{"compound": "tetragonal Na₂MnGeS₄", "space_group": "I4̄, #82", "method": "DFT-HSE06", "magnetization M [μB/atom]": 0.00}